First-principles data

- methyl-functionalized amorphous SiO2 (model of SiOCH) with 2.8 Si-CH3/nm² and 1.4 OH/nm², reaction Ru(tmm)(CO)3 → Ru(tmm)(CO)2* + CO (Ru(tmm)(CO)3 = tricarbonyl(trimethylenemethane)ruthenium) at a full inhibitor layer of (3-aminopropyl)triethoxysilane (bound by APTES + H* → SiC7H18NO2* + C2H6O; 0.7 per nm²), slab cell with a surface area of 1.45 nm²: r²SCAN+rVV10 (remark: one patch of a glass that a learned potential made; the slab may have a lower form) Bader charge of the reacting O atom at the transition state -1.67 e, Bader charge of the reacting Ru atom at the transition state 0.85 e, Bader charge of the reacting C atom at the transition state 1.17 e